Computed values

Crystal	System	Theory	Gallium–amine nitrogen bond length [Å]	Shortest Ga–OH2 bond length [Å]	Length of the longest gallium–water bond [Å]
[Ga(C₃H₁₀N₂)(H₂O)₄]³⁺ in aqueous solution	octahedral, singlet, ligand bound by 2 amine N; ligand, in any protonation state: 1,3-diaminopropane	B3LYP-D4/C-PCM with no outer waters	2.027	2.034	2.059